Relaxed structures from a DFT study of one Ti atom on free-standing pristine monolayer h-BN, at 6% biaxial tension

They can include metastable forms and reference structures, such as a clean host or a free molecule. Learned potentials proposed many of the starting structures, and made any amorphous part.

A slab (B36N36Ti, net moment 2 μB), relaxed in r2SCAN+rVV10:
73
Lattice="15.8962 0 0 -7.9481 13.7665 0 0 0 14" pbc="T T F"
N 1.328 0.767 6.043
N 3.977 0.766 6.045
N 6.624 0.765 6.044
N 9.27 0.765 6.045
N 11.916 0.766 6.046
N 14.566 0.767 6.043
B 2.664 1.539 6.05
B 5.302 1.531 6.046
B 7.947 1.531 6.045
B 10.592 1.531 6.046
B 13.229 1.539 6.05
N -0.001 3.083 6.03
N 2.651 3.063 6.046
N 5.299 3.06 6.046
N 7.947 3.06 6.046
N 10.594 3.06 6.046
N 13.242 3.063 6.045
B -1.327 3.836 6.04
B 1.324 3.836 6.04
B 3.976 3.827 6.046
B 6.623 3.825 6.046
B 9.27 3.825 6.046
B 11.917 3.827 6.046
N -1.328 5.36 6.041
N 1.325 5.36 6.041
N 3.974 5.355 6.045
N 6.623 5.354 6.046
N 9.271 5.354 6.046
N 11.92 5.355 6.044
B -2.652 6.121 6.043
B -0.001 6.123 6.041
B 2.649 6.121 6.043
B 5.298 6.118 6.045
B 7.947 6.117 6.046
B 10.595 6.118 6.045
N -2.651 7.648 6.043
N -0.001 7.65 6.042
N 2.648 7.648 6.043
N 5.297 7.646 6.044
N 7.947 7.646 6.046
N 10.597 7.647 6.044
B -3.974 8.411 6.043
B -1.326 8.413 6.042
B 1.323 8.413 6.042
B 3.971 8.41 6.044
B 6.621 8.408 6.046
B 9.272 8.408 6.047
N -3.971 9.938 6.041
N -1.325 9.942 6.042
N 1.322 9.942 6.042
N 3.968 9.938 6.041
N 6.621 9.938 6.046
N 9.273 9.938 6.046
B -5.291 10.701 6.04
B -2.647 10.705 6.041
B -0.001 10.707 6.042
B 2.644 10.705 6.042
B 5.288 10.701 6.04
N -5.28 12.225 6.03
N -2.645 12.236 6.041
N -0.001 12.237 6.043
N 2.642 12.235 6.041
N 5.277 12.225 6.03
N 7.947 12.232 6.043
B -3.965 12.997 6.04
B -1.323 13.002 6.043
B 1.32 13.002 6.044
B 3.962 12.997 6.04
B -0.001 1.561 6.055
B 7.947 10.689 6.05
B -6.597 12.986 6.054
B 6.595 12.986 6.054
Ti 15.895 -0.001 7.97

A slab (B36N36Ti, net moment 2 μB), relaxed in r2SCAN+rVV10:
73
Lattice="15.8962 0 0 -7.9481 13.7665 0 0 0 14" pbc="T T F"
N 1.314 0.744 6.045
N 3.984 0.738 6.029
N 6.619 0.748 6.039
N 9.262 0.749 6.041
N 11.906 0.748 6.039
N 14.541 0.738 6.029
B 5.299 1.509 6.038
B 7.941 1.514 6.042
B 10.584 1.514 6.042
B 13.226 1.509 6.039
N -0.015 3.046 6.044
N 2.643 3.046 6.043
N 5.293 3.045 6.044
N 7.939 3.044 6.042
N 10.585 3.044 6.043
N 13.232 3.045 6.045
B -1.351 3.818 6.05
B 3.98 3.818 6.049
B 6.617 3.81 6.045
B 9.262 3.809 6.043
B 11.907 3.81 6.045
N -1.338 5.341 6.045
N 3.967 5.341 6.044
N 6.615 5.339 6.044
N 9.262 5.339 6.044
N 11.91 5.339 6.044
N 1.314 5.362 6.029
B -2.663 6.106 6.045
B -0.011 6.114 6.038
B 2.639 6.114 6.038
B 5.292 6.106 6.045
B 7.939 6.104 6.044
B 10.586 6.104 6.045
N -2.661 7.634 6.043
N -0.012 7.638 6.039
N 2.641 7.638 6.039
N 5.29 7.634 6.043
N 7.938 7.632 6.044
N 10.587 7.632 6.044
B -3.985 8.397 6.043
B -1.337 8.4 6.042
B 1.314 8.402 6.04
B 3.965 8.4 6.042
B 6.614 8.397 6.043
B 9.262 8.396 6.045
N -3.984 9.925 6.042
N -1.335 9.927 6.041
N 1.314 9.928 6.04
N 3.963 9.927 6.041
N 6.613 9.925 6.043
N 9.262 9.925 6.044
B -5.308 10.687 6.045
B -2.658 10.689 6.042
B -0.01 10.692 6.041
B 2.639 10.692 6.041
B 5.287 10.689 6.042
B 7.937 10.687 6.045
N -5.308 12.217 6.045
N -2.656 12.217 6.039
N -0.009 12.221 6.04
N 2.638 12.221 6.04
N 5.284 12.217 6.039
N 7.936 12.217 6.045
B -6.634 12.968 6.05
B -3.975 12.98 6.038
B -1.331 12.984 6.04
B 1.314 12.986 6.041
B 3.96 12.984 6.04
B 6.604 12.98 6.039
B -0.038 1.499 6.053
B 2.667 1.499 6.054
B 1.314 3.84 6.055
Ti 1.319 2.278 7.971

A slab (B36N36Ti, net moment 4 μB), relaxed in r2SCAN+rVV10:
73
Lattice="15.8962 0 0 -7.9481 13.7665 0 0 0 14" pbc="T T F"
N 1.33 0.77 6.043
N 3.979 0.769 6.044
N 6.626 0.769 6.042
N 9.272 0.769 6.042
N 11.919 0.769 6.044
N 14.568 0.771 6.043
B 2.666 1.542 6.049
B 5.304 1.534 6.044
B 7.949 1.534 6.043
B 10.594 1.534 6.044
B 13.231 1.542 6.049
N 0.001 3.086 6.028
N 2.653 3.066 6.044
N 5.301 3.064 6.044
N 7.949 3.063 6.043
N 10.597 3.064 6.044
N 13.245 3.066 6.044
B -1.325 3.839 6.038
B 1.326 3.839 6.038
B 3.979 3.83 6.044
B 6.626 3.828 6.044
B 9.272 3.828 6.044
B 11.92 3.83 6.044
N -1.325 5.363 6.038
N 1.327 5.363 6.038
N 3.976 5.358 6.042
N 6.625 5.357 6.043
N 9.273 5.357 6.043
N 11.922 5.358 6.042
B -2.65 6.124 6.041
B 0.001 6.126 6.039
B 2.652 6.124 6.041
B 5.3 6.121 6.043
B 7.949 6.12 6.044
B 10.598 6.121 6.043
N 5.299 7.65 6.042
N 7.949 7.649 6.044
N 10.599 7.65 6.042
N -2.648 7.652 6.04
N 0.001 7.653 6.039
N 2.65 7.652 6.04
B -3.972 8.414 6.041
B -1.324 8.416 6.04
B 1.325 8.416 6.04
B 3.973 8.414 6.041
B 6.623 8.412 6.044
B 9.275 8.412 6.044
N -3.969 9.941 6.038
N -1.323 9.945 6.039
N 1.324 9.945 6.039
N 3.971 9.941 6.038
N 6.623 9.941 6.044
N 9.275 9.941 6.044
B -5.289 10.704 6.038
B -2.645 10.709 6.039
B 0.001 10.71 6.04
B 2.646 10.708 6.039
B 5.29 10.704 6.038
B 7.949 10.692 6.049
N -5.278 12.228 6.028
N -2.643 12.239 6.038
N 0.001 12.24 6.04
N 2.644 12.239 6.038
N 5.279 12.228 6.028
N 7.949 12.235 6.043
B -3.963 13 6.038
B -1.321 13.005 6.041
B 1.323 13.005 6.041
B 3.965 13 6.038
B 0.001 1.564 6.053
B -6.595 12.989 6.053
B 6.597 12.989 6.053
Ti 0.001 0.003 7.972

A slab (B36N36Ti, net moment 4 μB), relaxed in r2SCAN+rVV10:
73
Lattice="15.8962 0 0 -7.9481 13.7665 0 0 0 14" pbc="T T F"
N -5.673 11.511 6.278
Ti -7.018 13.127 6.518
B -4.923 12.513 6.691
B -5.456 10.377 7.172
B -3.699 13.259 7.431
N 1.367 1.041 7.461
N -4.022 9.893 7.492
N 14.586 0.757 7.607
N 4.09 0.944 7.631
B 13.258 1.531 7.637
B 0.027 1.651 7.6
B 2.685 1.697 7.582
B -4.001 8.384 7.624
N 9.147 9.78 7.618
N -1.367 9.976 7.631
B 7.807 10.58 7.636
B -2.68 10.735 7.556
N 7.7 12.052 7.593
N -2.55 12.323 7.614
N 6.68 0.832 7.709
N 9.294 0.79 7.695
N 11.924 0.77 7.669
B 10.613 1.546 7.683
B 7.986 1.574 7.706
B 5.379 1.659 7.709
N 7.969 3.092 7.706
N 10.608 3.069 7.682
N 13.251 3.07 7.656
N -0.018 3.155 7.665
N 2.676 3.184 7.669
N 5.336 3.152 7.714
B 9.283 3.837 7.696
B 11.925 3.828 7.672
B -1.342 3.872 7.669
B 1.317 3.909 7.671
B 3.992 3.91 7.699
B 6.644 3.873 7.712
N 9.264 5.347 7.699
N -1.347 5.391 7.673
N 1.301 5.415 7.681
N 3.958 5.406 7.702
N 6.609 5.37 7.711
N 11.916 5.352 7.675
B -2.671 6.13 7.671
B 5.273 6.134 7.709
B 7.922 6.098 7.712
B 10.584 6.102 7.682
B -0.032 6.161 7.676
B 2.621 6.162 7.691
N 5.238 7.634 7.71
N 7.883 7.587 7.722
N 10.566 7.607 7.666
N -2.673 7.652 7.657
N -0.039 7.684 7.669
N 2.602 7.674 7.691
B 9.195 8.314 7.695
B -1.365 8.436 7.65
B 1.28 8.44 7.68
B 3.919 8.414 7.701
B 6.549 8.357 7.714
N 3.905 9.933 7.702
N 6.51 9.854 7.703
N 1.28 9.964 7.681
B -0.026 10.74 7.668
B 2.601 10.719 7.693
B 5.214 10.67 7.705
N 2.619 12.247 7.692
N 5.198 12.209 7.702
N 0.024 12.271 7.689
B 6.515 12.92 7.66
B 1.333 13.029 7.693
B 3.929 13.003 7.69
B -1.247 13.063 7.692
